RPBE ΔSCF on r²SCAN+rVV10 geometries predicts that a surface Ta atom (bonded to H and 10 Ta; level with the adsorbate-free surface's top heavy atom; one of 2 alike) beside reacted SiH2Cl2 (split into SiH (on Ta), H (on Ta) and 2 × Cl (on Ta)) on clean Ta(110) surface (0.81 nm⁻² coverage) (remark: its lab check passed, but had no case like this; other products may be lower) has a core-level Ta 4f7/2 binding energy (from the Fermi level, calibrated to one measured line) of 21.83 eV and a core-level Ta 4f7/2 binding-energy shift (relative to the substrate's own line) of 0.27 eV.